Computed values

- clean TiN(100), reaction [C2H3O2]* + MoF6 → F* + [C2H3O2]MoF5* at a full inhibitor layer of acetic acid (bound by AcOH → C2H3O2* + ½ H2; 5.6 per nm²), less one molecule per cell,, slab cell with a surface area of 1.78 nm²: rev-vdW-DF2//r2SCAN+rVV10 (remark: not checked against measurements; other bonds change too) reaction energy (from the separated reactants to the adsorbed products) -1.38 eV
- amorphous SiO2 with 4.1 OH per nm², reaction O-H* + Mo(cht)(CO)3 → O-Mo(CO)3(cht·H)* (Mo(cht)(CO)3 = tricarbonyl(cycloheptatriene)molybdenum) at a full inhibitor layer of butylphosphonic acid (bound by BuPO3H2 + OH* → PC4H10O3* + H2O; 3.4 per nm²), 1.45 nm² cell: r2SCAN+rVV10 (remark: an unconfirmed saddle; one patch of a glass that a learned potential made; the slab has a lower form) reacting H-C distance at the transition state 1.41 Å, reacting Mo-O distance at the transition state 2.80 Å, reacting O-H distance at the transition state 1.30 Å, reacting Mo-C distance at the transition state 2.33 Å
- gaseous GaCl2, name: gallium dichloride: ωB97X-D3(BJ) Ga-Cl distance (center to ligand) 2.152 Å, Cl-Ga-Cl angle 118 degrees
- amorphous InGaZnO4, Zn atom (bonded to 4 O at 1.90 to 2.05 Å), defect-free, quenched sample 3: LAK on r2SCAN geometries (remark: such values missed their lab check; a learned potential made the glass) quadrupole coupling C_Q of ⁶⁷Zn 22.1 MHz
- bixbyite In2O3, P_{In}, In position of site symmetry C2, defect charge +2, defect density 1E20/cm³, electron-phonon scattering not included: r2SCAN + T-matrix and Boltzmann transport (remark: this method missed its lab check on dopants that give free carriers; the defect's scattering is probably a little low) mean phonon-defect scattering rate (0.5 THz) 0.34 ns⁻¹, mean phonon-defect scattering rate (1 THz) 5.7 ns⁻¹, mean phonon-defect scattering rate (1.5 THz) 38 ns⁻¹, mean phonon-defect scattering rate (2 THz) 160 ns⁻¹, mean phonon-defect scattering rate (3 THz) 170 ns⁻¹, mean phonon-defect scattering rate (4 THz) 140 ns⁻¹
- β-Si3N4, (B_{Si}–C_{Si}) defect complex, charge 0, C1 symmetry, local vibrational mode: the highest of 5, mainly a stretch of N-C: r2SCAN share of the mode's kinetic energy (on the defect's C) 0.60, share of the mode's kinetic energy (on an N 1.34 Å from the defect's C) 0.31, angle of the motion from the c axis (for the defect's C) 85 degrees
- mono-H-terminated Si(111), one H per top-layer Si, etch step (*Si)GeH2F → *SiH + GeHF(g) (GeHF leaving), A = 1.15 nm² per surface cell: RPBE//r2SCAN+rVV10 (remark: r2SCAN+rVV10 missed its lab check on barriers; a higher saddle may lie on the way; other bonds change too; the products lie above the transition state; the saddle covers only a later part of the step) activation barrier 1.02 eV, overall barrier (largest rise from any state to a later one, desorption included) 1.02 eV
- the gas-phase reaction ZrEt → Zr + Et: a collision-limit estimate on CCSD(T)//PBE0-D3(BJ) (remark: not checked against measurements; a ground state's spin is unsure; spin-orbit coupling is treated only roughly) log10 of an upper bound on the high-pressure rate constant in s⁻¹ (200 °C) -8.7, log10 of an upper bound on the high-pressure rate constant in s⁻¹ (300 °C) -4.3, log10 of an upper bound on the high-pressure rate constant in s⁻¹ (400 °C) -1.2
- wurtzite GaN co-doped with Ca (12.5% of cation sites) and Sn (12.5% of cation sites), stress-free, Ga36Ca6Sn6N48 SQS supercell, one configuration, monodomain: HSE06 (remark: not checked against measurements) piezoelectric constant e33 1.01 C/m², piezoelectric constant e31 -0.44 C/m², piezoelectric constant e15 -0.30 C/m², piezoelectric constant e31,f of a clamped film -0.79 C/m²
- rutile TiO2 with 1 In for Ti and 1 Ta for Ti in 8 formula units, lowest arrangement found, stress-free, space group P1: r2SCAN+rVV10 (remark: not checked against measurements; functionals give different space groups) effective coordination number of In 6, largest displacement of In from its ideal site 0.01 Å, mean bond length of Ta 1.979 Å, shortest bond of Ta 1.953 Å, effective coordination number of Ta 6, largest displacement of Ta from its ideal site 0.06 Å
- N2H4 on Ru(0001): rev-vdW-DF2 (remark: this method missed its lab check) adsorption energy (negative if bound) -1.74 eV, formation energy (against NH3(g) and H2(g)) 0.16 eV
- an O vacancy near the interface of amorphous HfO2 on amorphous In3GaZn2O8, 3.9 Å into the amorphous In3GaZn2O8 from interface 2, at a site bonded to 4 In: r2SCAN (remark: one site in one model; one charge is only metastable; the glass itself may hold the carrier; the defect moves or rebonds away from this site; not converged with the cell's size; a lower structure may be missing; the same calculation in HSE06 missed its lab check) transition level above valence band of amorphous In3GaZn2O8 (+2/0) 2.11 eV
- dissociative electron capture by gaseous ZrCl3(NSi2H6) to give ZrCl2(NSi2H6) + Cl⁻: PBE0-D3(BJ)//ωB97X-D3(BJ) (remark: not checked against measurements) thermochemical threshold energy at 0 K 1.43 eV
- amorphous 2:1:1 indium-gallium-zinc oxide, Zn atom (bonded to 4 O at 1.92 to 2.14 Å), quenched, defect-free, sample ID 4: r2SCAN with semicore states (remark: such values missed their lab check; a learned potential made the glass) quadrupole coupling C_Q of ⁶⁷Zn 22.0 MHz
- Ni(CO)4 on Al/Ni-terminated NiAl(110) with 5.3 preadsorbed CH3 per nm², lateral cell area: 0.94 nm²: rev-vdW-DF2 (remark: this method missed its lab check on clean surfaces; the layer rearranges into a lower form than its reference; it binds differently on the clean surface) change in adsorption energy from the clean surface (positive if weaker) 0.10 eV
- gas-phase formation of TiClF3 and Al(CH3)2F from TiF4 and Al(CH3)2Cl via ligand exchange: ωB97X-D3(BJ) reaction entropy at 298 K and 1 bar 13.9 J/(mol K), zero-point contribution to the reaction enthalpy -0.2 kJ/mol
- amorphous GaZnO_x (Ga/Zn = 1/5), O atom (neighbours Ga at 1.85 Å (which has 4 O), Zn at 1.91 Å (4 O), Zn at 1.93 Å (4 O)), quenched, defect-free, sample ID 2: LAK ΔSCF on r2SCAN geometries (remark: not checked against measurements; a learned potential made the glass) core-level O 1s binding-energy shift (relative to its element's mean in the defect-free film) -0.10 eV
- hydroxylated monoclinic ZrO2(-111), with 4.5 bridging OH per nm², F atom (bonded to Zr of the surface; accepting an H bond from O; one of 2 alike) of reacted ClF3 (split into ClF (on O) and 2 × F (on Zr)), coverage 0.75 per nm²: PBEsol ΔSCF on r2SCAN+rVV10 geometries (remark: not checked against measurements; other products may be lower) core-level F 1s binding-energy shift (relative to F bonded to Cl in gaseous ClF3, the mean over its unlike such atoms) -4.55 eV
- antipolar orthorhombic (Pbca) HfO2 with Sc on 3.12% of the cation sites and Ta on 3.12% of the cation sites, stress-free, one quasi-random Hf30ScTaO64 cell: r2SCAN (remark: not checked against measurements) calculated band gap (counting any defect levels) 4.26 eV
- rutile MgF2 [P4_2/mnm, No. 136], Al_{i}, atoms exchanged with reservoirs of the pure elements: HSE06 (remark: a lower state may be missing; not checked against measurements) formation energy with Fermi level in mid gap -0.03 eV, most stable charge with Fermi level in mid gap 3 e, formation energy with Fermi level at valence band top (charge +3) -14.23 eV, formation energy with Fermi level at valence band top (charge +1) -1.23 eV
- hafnium oxide (HfO2) [Pca2_1, No. 29], Ta_{Hf}, lowest-energy configuration for each charge state: r2SCAN (remark: not checked against measurements) relaxation volume (charge -1, Fermi level at the valence band top) 1.5 Å³, relaxation volume (charge -1, Fermi level at the conduction band bottom) -0.3 Å³
- Cu-Al compound CuAl2 [I4/mcm, No. 140], randomly distributed Al_Cu substitutional defects, 9% of Cu sites, equivalent to 2.9 per 100 total lattice sites: PBEsol shortest distance from Cu to the nearest Cu 2.40 Å, shortest distance from Cu to the nearest Al 2.37 Å, shortest distance from Al to the nearest Al 2.53 Å
- aqueous-phase conversion of [Ce(OH)2(H2O)5]⁺ to [Ce(OH)3(H2O)3] with release of H2O and H⁺: r2SCAN-D4/SMD//B3LYP-D4 with 12 explicit outer waters (remark: the same calculation in ωB97M-V/SMD missed its lab check; the method's mean absolute error on like measurements is 2.6 log units; Ce's f orbital was held fixed, which can move it by several kJ/mol) pKa at 25 °C 8.4
- Ag in place of one Ir atom 2.2 Å below the stepped Ir(211) surface: r2SCAN+rVV10 on rescaled rev-vdW-DF2 geometries (remark: the same calculation in rev-vdW-DF2 missed its lab check on pure metals) substitution energy (Ag taken from solid Ag, Ir returned to solid Ir) 1.23 eV, segregation energy (from the like site 4.6 Å deep, negative if this site is favored) -0.36 eV